Simulation summary

AlB2-type HfB2 (space group P6/mmm) | r2SCAN+rVV10 | net magnetic moment μ: 0.0 μ_B/atom
Na$_{7}$Lu$_{8}$AuS$_{16}$ (space group C2, #5) | HSE | net magnetic moment μ: 0.0 μ_B/atom
LiRhGa2 (space group Fm-3m) | r2SCAN+rVV10 | net magnetic moment μ: 0.0 μ_B/atom
Ga27As26Se (space group F-43m) | r²SCAN | net magnetic moment μ: 0.0 μ_B/atom